{"formula": "orthorhombic Br1 Cl1 Cs2 I4 Pb2", "sg": "Amm2", "xc": "PBEsol", "remark": "doubtful: the cell and its end members may not have kept one structure", "formation energy referenced to the Amm2 phases of Cs2Pb2Cl5Br and Cs2Pb2I5Br [meV atom⁻¹]": 7.216}